We ran r2SCAN+rVV10 on PdTeO3(001) (P2_1/m, No. 11) and found that its surface energy γ is 0.39 J m-2.
When Al2WN4 (I-4, No. 82) is calculated with r2SCAN+rVV10, the E_form is -0.95 eV/atom.
When La3As2Cl2 (R-3m, No. 166) is calculated with r2SCAN+D4, the atomic volume is 30.1 Å3/atom.
We ran r²SCAN on CsSrRu4Ge2As2(001) (P4/mmm, No. 123) and found that its work function φ is 0.96 eV.
When Li2Ga2TiGeO8 (P2221) is calculated with r²SCAN, the modulus of rigidity is 84 GPa and the Young's modulus is 216 GPa.
We ran r²SCAN on Li2PbO2 (I4/mmm, No. 139) and found that its E_form is -1.51 eV/atom.
When MgZnSe2 (Pmc21) is calculated with r²SCAN, the atomic volume is 24.5 Å3/atom.
When the (110) surface of GeMo2O6 (P42/mnm) (slab: large) is calculated with r²SCAN, the r²SCAN adsorption energy of H is -0.85 eV.
When Ba8Sr8Ca7GdMo8O47N (P1, No. 1) is calculated with HSE06, the computed energy gap is 3.22 eV.
When Cs12Ag5CuGeTa5Te5S19 (P1, No. 1) is calculated with HSE06, the computed smallest direct gap is 1.21 eV and the computed band gap with SOC is 1.14 eV.
Experimentally, TiB2 (P6/mmm) has a density of 4.5 g/cm³ (pore-free) and a cohesive energy of 1860 kJ/mol. We ran r²SCAN on AlB2-type TiB2 (P6/mmm) and found that its volumetric mass density is 4.52 g/cm^3, its energy above the lowest-energy combination of other phases is -258 meV/atom, its cohesive energy Ec is 6.80 eV/atom and its total DOS at the Fermi energy is 0.12 per eV per atom.
We ran HSE06 on tetragonal niobium oxide phosphate and found that its computed smallest direct gap is 5.12 eV.
We ran r²SCAN on KYZrO4 (P-42_1m, No. 113) and found that its volumetric mass density is 4.42 g/cm^3, its energy above the lowest-energy combination of other phases is 21 meV/atom and its cohesive energy Ec is 6.49 eV/atom.
When Co3Al4(11-20) (R-3m, No. 166) is calculated with r²SCAN, the work function φ is 4.67 eV.
When the (101) surface of Y2ThSiON4 (I4/mcm) is calculated with r²SCAN, the surface energy γ is 1.67 J m-2.
We ran r²SCAN on NiZnAs (P-42m, No. 111) and found that its magnetization M is 0.00 μB per atom.
We ran HSE06 on Cu3TaSe2S2 (Cmm2, No. 35) and found that its computed energy gap is 2.67 eV.
We ran r²SCAN on Y4Ni17Ru3 (P-62m, No. 189) and found that its E_form is -0.23 eV/atom.
When YMnZr5Mo11O48 (Cm, No. 8) is calculated with r2SCAN+rVV10, the atomic volume is 15.2 Å3/atom.
When Ta13W6Pb (I4/mmm, No. 139) is calculated with GGA-PBEsol, the volumetric mass density is 17.34 g/cm^3, the energy above the lowest-energy combination of other phases is 38 meV/atom and the total DOS at the Fermi energy is 0.92 per eV per atom.
When TiTaVO6 (P42nm) is calculated with r2SCAN+U, the K0 is 233 GPa.
When Ni4Zn3Ge (C2/m, No. 12) is calculated with r²SCAN, the magnetization M is 0.00 μB per atom.
We ran r²SCAN on Na2Th8(CN2)5N8 (I4/mmm, No. 139) and found that its magnetization M is 0.00 μB per atom.
When RbSrCl3 (Pnma) is calculated with an estimate of Eu²⁺'s light (r2SCAN+U ΔSCF and a learned potential's force constants, scaled to measurement), the estimated photon energy of the 5d–4f luminescence of divalent europium is 2.93 eV.